Computed values

Q: What does PET-OMat-S (machine-learned potential) give for Al3 Cu8(100) (space group C2/m, no. 12) (film thickness 4.0 Å)?
A: The γ_surf is 1.68 J/m^2.